Simulation summary

Within HSE06 (partly with r2SCAN force constants) + T-matrix and Boltzmann transport, chromium in an interstitial position in 4H-SiC (4H, Q = +1, 1 unpaired e⁻, carrier–phonon scattering omitted, trace/3 of the tensor) (remark: the same calculation in r2SCAN missed its lab check on dopants that give free carriers; the defect's scattering is probably a little low; leaves out scattering by the defect's spin or reorientation) is found to have a lattice thermal conductivity at 300 K (1e17 defects/cm³) of 471 W/(m K), a lattice thermal conductivity at 300 K (1e18 defects/cm³) of 464 W/(m K), a lattice thermal conductivity at 300 K (1e19 defects/cm³) of 412 W/(m K), a lattice thermal conductivity at 300 K (1e20 defects/cm³) of 242 W/(m K) and a lattice thermal conductivity at 300 K (1e21 defects/cm³) of 94.8 W/(m K).